Zn₂BeCdS₄ (P3m1), at the lattice parameters of MgBeZn₂S₄ | HSE06 | lowest optical phonon at the zone centre (negative if imaginary): 42.22 cm⁻¹
IrSiS (P21/c) | PBEsol | bulk modulus: 176 GPa